Computed values

| compound | symmetry | case | method | remark | result |
|---|---|---|---|---|---|
| ScMnGe | P31m | neutral Sc-on-Mn antisite, 27-atom cell, from the pure elements | HSE | doubtful: it includes the strain energy of another functional's geometry | ΔEf -0.19 eV |
| Rb2In2As2O(010) | C2/m | 8.6 Å film | GGA-PBEsol | - | theoretical bandgap energy 0.70 eV |
| alpha-NiMoO4 | - | Mo-site Nb (site 2 of 2), 25% Nb | Hartree-Fock | - | theoretical gap between the highest occupied and lowest unoccupied levels 9.953 eV |
| Cr2GaC(11-20) | R-3m | 4.3 Å film | GGA-PBEsol | - | average DOS within approximately ±0.2 eV of the Fermi level 0.927 states/eV per atom; electron spin polarization in an energy window around EF 29.57 % |